compound	space group	case	theory	remark	result
Ba3Ti2SnO9	Cmmm	+2.4% uniaxial strain along [100]	SevenNet-0 (machine-learned potential)	-	energy relative to the unstrained cell 5.700 meV/atom; uniaxial stress, positive in tension 5.511 GPa
tetragonal ordered Ga₀.₄Al₀.₆As	I4̄m2	-1.6% (001) biaxial strain	r2SCAN+D3(BJ)	-	hole mass (harmonic mean over directions) 0.222 m_e; energy relative to the unstrained cell 4.566 meV/atom; mean in-plane stress, positive in tension -2.170 GPa
BaSrTi2O6	Amm2	+1.5% uniaxial strain along [010]	rigid-ion Morse (force field)	doubtful	volume 12.5 Å³/atom
tetragonal TiNiSi₂	P4/mmm	+3% uniaxial deformation along [001]	DFT-PBEsol	-	lattice constant a 3.741 Å; lattice constant c 3.599 Å; density 5.364 g/cm³; mean distance to the nearest neighbour 2.596 Å; shortest distance from Ti to its first shell of neighbours 2.596 Å; longest distance from Ti to its first shell of neighbours 2.646 Å
rhombohedral Y₃ScO₆	R3	+1% (101̄0) biaxial strain, out-of-plane dimension fixed	DFT (LDA)	-	calculated band gap 4.49 eV
CaPb₃I₈	-	ultrathin sheet, +3% in-plane biaxial strain	HSE06@PBE	-	calculated band gap 3.32 eV
trigonal Ge₂VBiS₅	P3m1	at a pressure of 1.5 GPa	rVV10	-	magnetic moment 0.22 μB/atom
monoclinic Hf₂Ti₂CN₃	Cm	-	DFT-r2SCAN	-	lattice constant a 10.31 Å; lattice constant b 3.129 Å; lattice constant c 5.425 Å; density 9.764 g/cm³; mean distance to the nearest neighbour 2.185 Å; β of the conventional cell 100.1 °
ScTaSbP	P-6m2	P-6m2 order with 30% unlike pairs	DFT-PBE	-	density of states within about 0.4 eV of the Fermi level 0.400 states/eV per atom
trigonal GeBi₄Te₇	P3̄m1	-0.75% uniaxial deformation along [11̄00]	rVV10	-	volume 34.7 Å³/atom
monoclinic Sc₂InGaO₆	Cm	Cm atomic arrangement with 57% mixed pairs	DFT-HSE06	doubtful: the cells may differ in a second way, such as a distortion that only some of them made, so their differences needn't come from the stated change	calculated band gap 4.32 eV
cubic NaMnH₃	Pm3̄m	-	DFT-PBEsol	not the ground state	formation energy 0.05 eV/atom
rhombohedral ScInO₃	R3c	+1% (0001) biaxial strain	DFT-PBEsol	-	calculated band gap 2.77 eV
rhombohedral Tl₃AsS₃	R3m	-1% (112̄0) biaxial strain	DFT-PBEsol	-	hole mass (harmonic mean over directions) 0.360 m_e; energy relative to the unstrained cell 0.681 meV/atom; mean in-plane stress, positive in tension -0.414 GPa
Al6P3As2Sb	P3m1	-	PW91	-	formation energy -0.51 eV/atom
rhombohedral MgAg₄Cd₂Sn	R3̄m	-1.5% uniaxial deformation along [0001]	MACE-MPA-0 (machine-learned potential)	-	volume 19.7 Å³/atom